Calculated properties

1. ordered Cd<sub>0.5</sub>Hg<sub>0.5</sub>S<sub>0.5</sub>Te<sub>0.5</sub> [#156], +1.6% equibiaxial strain in (0001): r2SCAN (remark: without LO-TO splitting) ω<sub>max</sub>(Γ) 252 cm^-1